Computed values

PBE0-D3(BJ)/SMD//B3LYP-D4 with 12 explicit outer waters run on complexation reaction [VO(OH)3] + C3H4O4 → [VO(C3H2O4)(OH)(H2O)2] in water, ligand, in any protonation state: malonate (remark: not checked against measurements, and ωB97M-V/SMD's mean absolute error on binding constants is 1.8 log units) finished: log K_eq at 25 °C = -1.0
r2SCAN+rVV10 run on NH2/NH3-terminated AlN(0001), with NH2 on 3/4 and NH3 on 1/4 of the topmost Al atoms, reaction N-H* + MoO2(acac)2 → N-MoO2(acac)* + Hacac (MoO2(acac)2 = bis(acetylacetonato)dioxomolybdenum), 1.00 nm² periodic slab model (remark: this method missed its lab check on barriers; a higher saddle may lie on the way; an unconfirmed saddle; crowded by its periodic images; the polar slab has an unscreened field) finished: activation energy from the adsorbed state = 1.93 eV
RPBE//rev-vdW-DF2 run on CH3CH2OH(a) → CH3CH2O(a) + H(a) on the Mo(110) surface with a preadsorbed fluorine density of 10.7 atoms/nm², periodic surface cell of 1.12 square nanometres (remark: the layer has a lower arrangement that the search missed; the barrier may be too high, as the path starts above the reactants' lowest state) finished: barrier height from the adsorbed reactant to the transition state = 0.96 eV, reverse activation barrier from the separately adsorbed products = 1.79 eV, transition-state destabilization relative to the clean surface, both energies referenced to the gas (positive = less stable) = 0.35 eV
r2SCAN run on In-Ga-Zn oxide (amorphous, 2:1:2 metal atomic ratio), Zn atom (bonded to 5 O at 1.91 to 2.34 Å), defect-free quenched configuration #3 (remark: such values missed their lab check; a learned potential made the glass) finished: zinc-67 quadrupolar coupling C_Q = -23.9 MHz, EFG tensor asymmetry = 0.48
r2SCAN ΔSCF on r2SCAN+rVV10 geometries run on Al2O3(0001) (α phase, clean surface), Si atom (bonded to 3 Cl and Si; one of 2 alike) of intact adsorbed Si2Cl6, adsorbed at a surface density of 0.73 × 10¹⁴ per cm² (remark: its lab check passed, but had no case like this; at best metastable, as a reacted form is lower) finished: Si 2p3/2 binding energy (referenced to the vacuum level of the adsorbate-free surface, calibrated to one measured line) = 109.18 eV
r2SCAN molecular dynamics run on Ge(100)-(2×1), with one SH and one H on each dimer, and every SH on the same side of the row, recoil ejection of Ge(SH) from the surface, Ge(SH) with 3 Ge-Ge bonds to the surface given 6.926 eV of translational energy straight out along the normal, its Ge starting 2.38 Å under the highest atom, single run in a 1.28 nm² cell at 0 K finished: force pulling the Ge(SH) fragment back toward the surface at 173.52 fs = 0.56 eV/Å, force pulling the Ge(SH) fragment back toward the surface at 219.72 fs = 0.29 eV/Å
PBEsol + Kubo-Greenwood run on IrSi in Pnma, randomly placed interstitial O atoms, 3.0 per 100 lattice sites, atoms at rest, averaged over directions (remark: not checked against measurements; part may come from the host's own distortion) finished: ρ_0 = 202 μΩ·cm, concentration-normalised residual resistivity of the defects = 67 μΩ cm per % of sites
PBEsol run on B substituting for Si at the coincidence interface of B20 CoSi(001) with Ta-terminated WC-type TaN(0001), one solute per 1.54 nm² of interface, lattice-matched at 8:21 surface cells with a 0° twist, mismatch strain of -0.5% and -1.5% taken up by TaN (remark: the same calculation in r2SCAN missed its lab check; an idealized interface, with no sites tried inside the TaN; the interface was relaxed in a higher electronic state; the conductor would break within itself first) finished: Rice-Wang change in work of separation per solute atom, solute on the TaN fracture surface (negative if embrittling) = 2.88 eV